Computed values

1. InAlO3 (R3m): rev-vdW-DF2 E$_f$ -2.5 eV atom⁻¹
2. thiogallate-type cadmium aluminum selenide: PET-OMAD-S (machine-learned potential) E$_f$ -0.8 eV atom⁻¹
3. Mg$_6$BiSb$_3$ (Cm): PBEsol E$_f$ -0.3 eV atom⁻¹
4. NbMo2 (I4/mmm): LDA E$_f$ -0.1 eV atom⁻¹
5. Nb$_4$CN$_3$ (P4/mmm): PET-OMAD-S (machine-learned potential) E$_f$ -1.0 eV atom⁻¹
6. NbRu2Ti (Fm-3m): LDA E$_f$ -0.4 eV atom⁻¹
7. Ta$_2$IrCu (I4/mmm): r²SCAN E$_f$ -0.2 eV atom⁻¹
8. Pb$_2$CdTe$_3$ (P$\bar{3}$m1): WC E$_f$ -0.3 eV atom⁻¹
9. B2 MgAu (Pm-3m): r²SCAN E$_f$ -0.6 eV atom⁻¹
10. HfTiN (Pmn2$_1$): r²SCAN E$_f$ -1.4 eV atom⁻¹
11. RbSe$_3$Cl (R3m): r²SCAN (remark: doubtful) E$_f$ -0.5 eV atom⁻¹
12. Zr$_3$CN (R3m): PW91 (remark: doubtful: it includes the strain energy of another functional's geometry) E$_f$ -1.2 eV atom⁻¹
13. L12 AlCu3 (Pm-3m): PET-OMAD-S (machine-learned potential) E$_f$ -0.2 eV atom⁻¹; vs experiment: AlCu3 (phase not stated): formation enthalpy -16.8 kcal/mol (298 K)
14. NbRuN (P4/nmm): r²SCAN E$_f$ -0.7 eV atom⁻¹
15. Mo$_2$GeSi (Fm$\bar{3}$m): SevenNet-0 (machine-learned potential) E$_f$ -0.4 eV atom⁻¹
16. hexagonal titanium diboride: PBE E$_f$ -1.1 eV atom⁻¹; vs experiment: formation enthalpy -72 kcal/mol, or -1.04 eV/atom (298 K)
17. NiRu$_2$Ga$_3$ (P$\bar{3}$m1): PBE (remark: doubtful: it includes the strain energy of another functional's geometry) E$_f$ -0.3 eV atom⁻¹
18. HfTiN2 (R-3m): PBEsol E$_f$ -1.9 eV atom⁻¹
19. Ga3AlP4 (P-4m2): PBEsol E$_f$ -0.4 eV atom⁻¹
20. Ta$_2$VN$_3$ (P$\bar{6}$2m): PBE E$_f$ -1.1 eV atom⁻¹
21. Sr3PbTe4 (Pm-3m): PET-OMAD-S (machine-learned potential) E$_f$ -1.4 eV atom⁻¹
22. SnCu$_2$ (I4/mmm): PBEsol E$_f$ 0.1 eV atom⁻¹
23. TaSiC$_2$ (P$\bar{4}$m2): revPBE (remark: doubtful: it includes the strain energy of another functional's geometry) E$_f$ 0.0 eV atom⁻¹
24. Hf$_2$MoC$_2$N (I4mm): rev-vdW-DF2 (remark: doubtful: it includes the strain energy of another functional's geometry) E$_f$ -1.1 eV atom⁻¹
25. GaBPSb (P3m1): PBEsol E$_f$ 0.0 eV atom⁻¹
26. Ga$_3$PN$_2$ (I$\bar{4}$m2): MACE-MPA-0 (machine-learned potential) E$_f$ -0.3 eV atom⁻¹
27. IrCuAl$_3$ (P3m1): PBEsol E$_f$ -0.6 eV atom⁻¹
28. TaWMo$_2$ (Fm$\bar{3}$m): PBEsol E$_f$ -0.1 eV atom⁻¹
29. Pb$_2$CdS$_2$Se (P$\bar{3}$m1): PBEsol E$_f$ -0.5 eV atom⁻¹
30. TiNb$_2$CN$_2$ (P$\bar{6}$m2): PBEsol E$_f$ -1.0 eV atom⁻¹
31. TiPt2Al (P4mm): PBEsol E$_f$ -0.8 eV atom⁻¹
32. YCdPb (F$\bar{4}$3m): PET-OMAD-S (machine-learned potential) E$_f$ -0.2 eV atom⁻¹